DFT results

[HSE06 with spin-orbit coupling] GaGeSe (space group #156): excess of the least direct gap over the band gap by HSE06 with spin-orbit coupling = 0.00 eV, narrowing of HSE06's band gap by spin-orbit coupling = 0.10 eV
[HSE06 with spin-orbit coupling] MgTe (space group P4/nmm): excess of the least direct gap over the band gap by HSE06 with spin-orbit coupling = 0.00 eV, narrowing of HSE06's band gap by spin-orbit coupling = 0.23 eV